With r²SCAN, we obtain for interstitial In in amorphous TaB2 (relaxed from the largest voids, site-averaged) (remark: a learned potential made the glass) a Bader charge of In at its equilibrium site of 0.32 e, a Bader volume of In at its equilibrium site of 15.2 Å^3, a magnetic moment of In at rest of 0 μ_B and a distance from In to its nearest neighbor at rest of 2.21 Å.

Calculations on In diffusion by exchange with a vacancy in cubic NiSi2 in Fm-3m (occupying the Si lattice site, associated with a missing Si atom) with r²SCAN yield a Bader charge of In in the lowest-energy configuration of 0.62 e, a magnetic moment of the indium atom in the minimum-energy configuration of 0 μ_B, a relaxation volume in the lowest-energy state of -0.7 Å^3, a d_min(In-Ni) in the lowest-energy configuration of 2.43 Å and a d_min(In-Si) in the lowest-energy configuration of 2.75 Å.

Calculations on In_i diffusion in cubic NbC in Fm-3m with r²SCAN yield a Bader charge of In in the lowest-energy configuration of -0.16 e, a magnetic moment of the indium atom in the minimum-energy configuration of 0 μ_B, a relaxation volume in the lowest-energy state of 25.1 Å^3, a d_min(In-C) in the lowest-energy configuration of 2.16 Å and a d_min(In-Nb) in the lowest-energy configuration of 2.51 Å.

With r²SCAN, we obtain for an In-for-N substitution in hexagonal TaN in P-62m a q_Bader(In) of -0.64 e, a local magnetic moment on In of 0.01 μ_B, a V_rel of 20.0 Å^3, a minimum In-Ta distance of 2.41 Å and a minimum In-N distance of 2.81 Å.

Calculations on an In atom (in C2H6In; bonded to 2 C, and to 2 O of the surface) of the adsorbed product of the step O-H* + InMe3 → O-InMe2* + CH4 on (10-10)-oriented AlN whose outermost Al atoms each carry one OH and whose outermost N atoms each carry one H (adsorbed at a surface density of 1.08 × 10¹⁴ per cm²) with r²SCAN on r²SCAN+rVV10 geometries (remark: the surface is metastable, as it has a lower form; the product may have lower forms) yield a Bader atomic charge q(In) in the electronic ground state of 1.43 e, a Q_Bader of In (final state, incl. core-hole charge) of 1.84 e and an adsorbate Bader electron gain in the core-hole state (overstates charge transfer) of 0.20.

Calculations on interstitial In in amorphous La2O3 (charge state 0, averaged over the lowest-energy site in each cell) with r²SCAN (remark: a learned potential made the glass; charge or spin leaves the guest in some cells) yield a QTAIM charge of In of 0.32 e and a total magnetisation of 1 μ_B.

With r²SCAN, we obtain for an In-for-Al substitution in cubic RhAl in Pm-3m a q_Bader(In) of 0.68 e, a local magnetic moment on In of 0 μ_B, a V_rel of 7.2 Å^3, a minimum In-Rh distance of 2.65 Å and a minimum In-Al distance of 3.00 Å.

Calculations on Sn on In's site next to a vacancy of As in CuAu-I ordered InGaAs2 in P-4m2 (In and Ga in alternate (001) planes (the real alloy is mostly random), charge 0) with r²SCAN yield a QTAIM charge of a single In atom 2.4 Å away from the defect centre of 0.55 e, a QTAIM charge of a single Ga atom 3.0 Å away from the defect centre of 0.44 e, a QTAIM charge of a single As atom 3.2 Å away from the defect centre of -0.68 e, a QTAIM charge of a single As atom 3.4 Å away from the defect centre of -0.70 e, a QTAIM charge of a single As atom 3.5 Å away from the defect centre of -0.71 e and a QTAIM charge of a single Ga atom 3.6 Å away from the defect centre of 0.60 e.

With r²SCAN, we obtain for a Sc-for-In substitution in zinc-blende InP (charge 0, atom: In with 4 P at 2.56 Å, 4.2 Å from the defect) a ground-state q_Bader(In) of 0.82 e and a defect-induced change in the Bader charge on indium of 0.00 e.

Calculations on an In atom (in C2H6In; bonded to 2 C, and to O of the surface) of reacted InMe3 (split into C2H7InO (with OH from the slab, with no bond to the surface) and CH3 (on Si)) on Si(111) surface with each topmost Si atom capped by one OH (adsorbed at a surface density of 0.87 × 10¹⁴ per cm²) with r²SCAN on r²SCAN+rVV10 geometries (remark: an idealized termination; other products may be lower; less sure, as electrons probably drifted into a level that the hole pulls down) yield a Q_Bader of In (final state, incl. core-hole charge) of 1.70 e and an adsorbate Bader electron gain in the core-hole state (overstates charge transfer) of 0.26.

With r²SCAN, we obtain for In_i diffusion in trigonal V2N in P-31m a QTAIM (Bader) net atomic charge of In at the saddle point of -0.01 e, a m_In at the TS of 0 μ_B, a transition-state relaxation volume of 19.3 Å^3, a nearest indium-vanadium distance at the transition state of 2.34 Å and a nearest indium-nitrogen distance at the transition state of 2.37 Å.

With r²SCAN, we obtain for an In-for-N substitution in trigonal Ta2N in P-31m (most favorable crystallographically distinct site) a q_Bader(In) of -1.06 e, a local magnetic moment on In of 0 μ_B, a V_rel of 24.7 Å^3, a minimum In-Ta distance of 2.53 Å and a minimum In-N distance of 3.16 Å.

Calculations on interstitial In in amorphous Cu50Zr50 (relaxed from the largest voids, site-averaged) with r²SCAN (remark: a learned potential made the glass) yield a Bader charge of In at its equilibrium site of -0.57 e, a Bader volume of In at its equilibrium site of 22.3 Å^3, a magnetic moment of In at rest of 0 μ_B and a distance from In to its nearest neighbor at rest of 2.66 Å.

With r²SCAN, we obtain for an added In atom in cubic Ni3Si in Pm-3m (kick-out configuration on an Ni site) a q_Bader(In) of 0.63 e, a local magnetic moment on In of 0.01 μ_B, a V_rel of 28.8 Å^3, a minimum In-Ni distance of 2.54 Å and a minimum In-Si distance of 2.71 Å.

With r²SCAN, we obtain for the W–Mg complex (W_In–Mg_In) in c-In2O3 (q = +2, In sites with In–O = 2.18 Å (×6) and In–O = 2.13–2.23 Å (×6), respectively) a QTAIM charge of a single In atom 4.3 Å away from the defect centre of 1.93 e, a QTAIM charge of a single In atom 4.4 Å away from the defect centre of 1.93 e and a QTAIM charge of a single In atom 4.9 Å away from the defect centre of 1.93 e.

Calculations on the In–F complex (In_Ga–F_O) in monoclinic Ga2O3 (charge +1, on the Ga site with 6 O at 1.94 to 2.07 Å and the O site with 3 Ga at 1.84 to 1.94 Å, atom: In with 5 O at 2.05 to 2.17 Å and 1 F at 2.23 Å, part of the defect) with r²SCAN yield a ground-state q_Bader(In) of 1.99 e.